| Formula | Symmetry | Functional | Remark | ΔH_f [eV per atom] | observed |
|---|---|---|---|---|---|
| ZrGe2SiO8 | Cmmm, No. 65 | MACE-MPA-0+D3(BJ) (machine-learned potential) | - | -2.45 | - |
| ordered ZnS0.25Te0.75 | Pmm2, No. 25 | PBEsol+D3 | - | -0.34 | - |
| Co6ZrSiGe5 | P6mm, No. 183 | PBE | doubtful: it includes the strain energy of another functional's geometry | -0.33 | - |
| YHf2Zr | Pmm2, No. 25 | LDA | - | 0.08 | - |
| WHfS4 | P-6m2, No. 187 | r2SCAN+D3(BJ) | - | -1.24 | - |
| CoAg | R-3m, No. 166 | PBE | - | 0.43 | - |
| ordered AlP0.5As0.5 | R-3m, No. 166 | r2SCAN | - | -0.32 | - |
| tetragonal Mn2Sb | P4/nmm | SevenNet-0 (machine-learned potential) | not the ground state | 0.06 | formation enthalpy = -7.8 kcal/mol (298 K) |